Calculated properties

At the rev-vdW-DF2//r2SCAN+rVV10 level, the etch step (*O)3SiF + HF(g) → (*O)2SiF2 + *OH (HF breaking the Si-O back bond) on amorphous SiO2 with 4.1 OH per nm² (at a site where one Si atom starts bonded to F at 1.58, O at 1.60, O at 1.61, O at 1.63 Å, 1.45 nm² cell) (remark: r2SCAN+rVV10 missed its lab check on barriers; one patch of a glass that a learned potential made; one site of one small amorphous model; the reference surface relaxed to a lower form; the surface is metastable, as it has a lower form) shows a ΔE‡ relative to the adsorbed state of 1.32 eV.